First-principles data

[r²SCAN] SrMgCdP2 (P21/m), (11-1) surface: ionization potential = 3.97 eV
[r²SCAN] SnPd6Hf (P4/mmm, no. 123): volume = 15.9 Å³ per atom